Calculated properties

According to r²SCAN, an O atom (bonded to 1 Ga and 2 Zn; 3.29 Å from the defect) at interstitial H (charge -1; as a hydroxyl; nearest metals Zn at 2.4 Å, Zn at 2.4 Å, Zn at 2.4 Å, Zn at 2.9 Å and Zn at 3.0 Å) in non-crystalline InGaZnO4 (remark: not checked against measurements; a learned potential made the glass; metals trap two of the electrons, and in HSE06 such forms are almost never as stable as charge +1; includes a lasting rearrangement of the glass; without the cell's charged background, about 0.2 eV higher per unit of positive charge; with the core hole its sign may differ) has an initial-state O 1s binding energy relative to the average for oxygen in the defect-free film of -0.38 eV and an initial-state O 1s core-level shift (CLS) from the same atom's binding energy in the pristine structure of -0.05 eV.